Computed values

Calculations on the Ba3As2O8(01-12) [R-3m]/CuGaS2(101) [I-42d] interface with r2SCAN+rVV10 with HSE06 band edges yield a valence band offset (Ba3As2O8 relative to CuGaS2) of -2.62 eV and a conduction band offset (Ba3As2O8 relative to CuGaS2) of 1.46 eV.
Calculations on the NdS2(100) [P2_1/c]/WSe2(0001) [P6_3/mmc] interface with r2SCAN+rVV10 with HSE06 band edges (remark: 4f levels left out) yield a valence band offset (NdS2 relative to WSe2) of -0.814 eV and a conduction band offset (NdS2 relative to WSe2) of -1.21 eV.
With r2SCAN+rVV10 with HSE06 band edges, we obtain for the InSe(0001) [P6_3/mmc]/SrHCl(001) [P4/nmm] interface a valence band offset (InSe relative to SrHCl) of 1.07 eV and a conduction band offset (InSe relative to SrHCl) of -2.85 eV.
Calculations on the GaSb(110) [F-43m]/IrAs3(110) [Im-3] interface with r2SCAN+rVV10 with HSE06 band edges yield a valence band offset (GaSb relative to IrAs3) of -0.359 eV and a conduction band offset (GaSb relative to IrAs3) of -0.473 eV.
Calculations on the CdTe(110) [F-43m]/ZnSe(110) [F-43m] interface with r2SCAN+rVV10 with HSE06 band edges yield a valence band offset (CdTe relative to ZnSe) of 0.489 eV and a conduction band offset (CdTe relative to ZnSe) of -0.561 eV. In the lab, the interface of ZnSe with CdTe shows a valence band offset of 0.2 eV (in size, (100) face, ZnSe on CdTe(100), photoemission) and a conduction band offset of 0.96 eV (in size, (100) face, ZnSe on CdTe(100), photoemission).
With r2SCAN+rVV10 with HSE06 band edges, we obtain for P42/mnm MgTa2O6(101) on R-3m B(01-12), fit 2 a valence band offset (MgTa2O6 relative to B) of -4.10 eV and a conduction band offset (MgTa2O6 relative to B) of -1.71 eV.
With r2SCAN+rVV10 with HSE06 band edges, we obtain for the Si2N2O(110) [Cmc2_1]/SiC(110) [F-43m] interface a valence band offset (Si2N2O relative to SiC) of -1.24 eV and a conduction band offset (Si2N2O relative to SiC) of 3.19 eV.
Calculations on the MgSe(100) [Fm-3m]/LaN(100) [Fm-3m] interface, lattice match 2 with r2SCAN+rVV10 with HSE06 band edges yield a valence band offset (MgSe relative to LaN) of -0.893 eV and a conduction band offset (MgSe relative to LaN) of 1.00 eV.
With r2SCAN+rVV10 with HSE06 band edges, we obtain for the ZnGa2O4(110) [Fd-3m]/RbAu(110) [Pm-3m] interface a valence band offset (ZnGa2O4 relative to RbAu) of -3.97 eV and a conduction band offset (ZnGa2O4 relative to RbAu) of 0.264 eV.
With r2SCAN+rVV10 with HSE06 band edges, we obtain for the ZnCr2O4(100) [Fd-3m]/Ga2O3(100) [C2/m] interface a valence band offset (ZnCr2O4 relative to Ga2O3) of -0.248 eV and a conduction band offset (ZnCr2O4 relative to Ga2O3) of -0.159 eV.
With r2SCAN+rVV10 with HSE06 band edges, we obtain for R-3 CaPdF6(01-12) on P6322 BaAl2O4(10-10) a valence band offset (CaPdF6 relative to BaAl2O4) of -1.48 eV and a conduction band offset (CaPdF6 relative to BaAl2O4) of -2.68 eV.
With r2SCAN+rVV10 with HSE06 band edges, we obtain for the SrCaGe(001) [Pnma]/Al2O3(11-23) [R-3c] interface, lattice match 3 a valence band offset (SrCaGe relative to Al2O3) of 4.88 eV and a conduction band offset (SrCaGe relative to Al2O3) of -2.46 eV.
Calculations on P63/mmc AgCoO2(10-12) on P3121 Te(10-10) with r2SCAN+rVV10 with HSE06 band edges yield a valence band offset (AgCoO2 relative to Te) of -1.44 eV and a conduction band offset (AgCoO2 relative to Te) of 0.939 eV.
With r2SCAN+rVV10 with HSE06 band edges, we obtain for the Zn2SnO4(101) [Imma] [spinel (111)]/CaO2H2(0001) [P-3m1] interface a valence band offset (Zn2SnO4 relative to CaO2H2) of 1.51 eV and a conduction band offset (Zn2SnO4 relative to CaO2H2) of -1.82 eV.
Calculations on P-31m BaSb2O6(10-12) on P63/mmc CuScO2(11-20) with r2SCAN+rVV10 with HSE06 band edges yield a valence band offset (BaSb2O6 relative to CuScO2) of -3.09 eV and a conduction band offset (BaSb2O6 relative to CuScO2) of -1.88 eV.
With r2SCAN+rVV10 with HSE06 band edges, we obtain for the NdS2(100) [P2_1/c]/ZrO2(001) [P4_2/nmc] interface (remark: 4f levels left out) a valence band offset (NdS2 relative to ZrO2) of 2.82 eV and a conduction band offset (NdS2 relative to ZrO2) of -1.85 eV.